Computed values

## CaH2 (space group P42/mnm)
PBE+D3(BJ) results
remark: doubtful: it includes the strain energy of another functional's geometry
energy relative to the Pnma structure: 159.8 meV/atom

## GeF₂ (space group P4₂/mnm)
rev-vdW-DF2 results
energy relative to the Pnma structure: 126.1 meV/atom

## ilmenite (TiFeO₃)
SevenNet-l3i5 (machine-learned potential) results
energy relative to the Pnma structure: -58.60 meV/atom

## NiGe (space group F4̄3m)
WC results
remark: doubtful: it includes the strain energy of another functional's geometry
energy relative to the Pnma structure: 662.2 meV/atom